Calculated properties

tin(II) bromide iodide (SnIBr) in Pnma by the study of doping limits (r2SCAN+rVV10, against HSE06's band edges) -> n-type Fermi-level limit below EC 1.14 eV, p-type doping limit relative to the valence band maximum 0.34 eV
PbSnTeSe in R3m by the study of doping limits (r2SCAN+rVV10, against HSE06's band edges) -> n-type Fermi-level limit below EC 0.15 eV, p-type doping limit relative to the valence band maximum -0.58 eV
ZnSnAsP in I212121 by the study of doping limits (r2SCAN, against HSE06's band edges) -> n-type Fermi-level limit below EC -0.06 eV, p-type doping limit relative to the valence band maximum -0.10 eV
PbSb2O6-type strontium metaantimonate by the study of doping limits (r2SCAN, against HSE06's band edges) -> n-type Fermi-level limit below EC -0.84 eV, p-type doping limit relative to the valence band maximum 1.14 eV
TbH2Br in R-3m by the study of doping limits (r2SCAN+rVV10, against HSE06's band edges) -> n-type Fermi-level limit below EC 0.12 eV
sodium zinc orthosilicate (Na2ZnSiO4) in Pc by the study of doping limits (r2SCAN, against HSE06's band edges) -> n-type Fermi-level limit below EC 0.50 eV, p-type doping limit relative to the valence band maximum 1.29 eV
Tl2SnAs2S6 in P-3 by the study of doping limits (r2SCAN+rVV10, against HSE06's band edges) -> n-type Fermi-level limit below EC -0.27 eV
InGaO3 II by the study of doping limits (r2SCAN+rVV10, against HSE06's band edges) -> n-type Fermi-level limit below EC -1.60 eV, p-type doping limit relative to the valence band maximum 1.11 eV, lower of the n-type and p-type doping limits -1.60 eV
Ca3Al3N5 in P-1 by the study of doping limits (r2SCAN, against HSE06's band edges) -> n-type Fermi-level limit below EC 0.12 eV
cubic N2O4 in Im-3 by the study of doping limits (r2SCAN+rVV10, against HSE06's band edges) -> n-type Fermi-level limit below EC 0.04 eV, p-type doping limit relative to the valence band maximum -0.06 eV
Ga3O3N in R-3m by the study of doping limits (r2SCAN+rVV10, against HSE06's band edges) -> n-type Fermi-level limit below EC -0.15 eV, p-type doping limit relative to the valence band maximum 2.69 eV
orthorhombic dicalcium silicide by the study of doping limits (r2SCAN, against HSE06's band edges) -> n-type Fermi-level limit below EC -0.69 eV, p-type doping limit relative to the valence band maximum -0.34 eV, lower of the n-type and p-type doping limits -0.69 eV
ilmenite magnesium titanate by the study of doping limits (r2SCAN, against HSE06's band edges) -> n-type Fermi-level limit below EC 0.32 eV, p-type doping limit relative to the valence band maximum 2.06 eV
Cu2InGaTe4 in I-4 by the study of doping limits (r2SCAN+rVV10, against HSE06's band edges) -> n-type Fermi-level limit below EC 0.59 eV, p-type doping limit relative to the valence band maximum -0.34 eV
MgCd2Se3 in Imm2 by the study of doping limits (r2SCAN, against HSE06's band edges) -> n-type Fermi-level limit below EC -0.69 eV, p-type doping limit relative to the valence band maximum 0.09 eV, lower of the n-type and p-type doping limits -0.69 eV
Cu2InGaS4 in I-42m by the study of doping limits (r2SCAN, against HSE06's band edges) -> n-type Fermi-level limit below EC 0.02 eV, p-type doping limit relative to the valence band maximum -0.24 eV
AlSb in F-43m by the study of doping limits (r2SCAN+rVV10, against HSE06's band edges) -> n-type Fermi-level limit below EC 0.00 eV, p-type doping limit relative to the valence band maximum -0.56 eV
ordered Mg0.2Zn0.8O in I-4m2 by the study of doping limits (r2SCAN+rVV10, against HSE06's band edges) -> n-type Fermi-level limit below EC -1.72 eV, p-type doping limit relative to the valence band maximum 0.00 eV
silver(III) oxide (Ag2O3) in Fdd2 by the study of doping limits (r2SCAN, against HSE06's band edges) -> n-type Fermi-level limit below EC -1.31 eV, p-type doping limit relative to the valence band maximum 0.69 eV
Ruddlesden-Popper barium orthostannate in I4/mmm by the study of doping limits (r2SCAN+rVV10, against HSE06's band edges) -> n-type Fermi-level limit below EC 0.05 eV, p-type doping limit relative to the valence band maximum 0.70 eV
PtAsP in P213 by the study of doping limits (r2SCAN, against HSE06's band edges) -> n-type Fermi-level limit below EC -0.83 eV, p-type doping limit relative to the valence band maximum -1.15 eV, lower of the n-type and p-type doping limits -1.15 eV
LuAG (Lu3Al5O12) in Ia-3d by the study of doping limits (r2SCAN, against HSE06's band edges) -> n-type Fermi-level limit below EC 0.31 eV, p-type doping limit relative to the valence band maximum 0.83 eV
BiGa2S4 in P4/nnc by the study of doping limits (r2SCAN, against HSE06's band edges) -> n-type Fermi-level limit below EC 0.72 eV
Y2TeSe2 in Immm by the study of doping limits (r2SCAN+rVV10, against HSE06's band edges) -> n-type Fermi-level limit below EC -0.568 eV, p-type doping limit relative to the valence band maximum 0.59 eV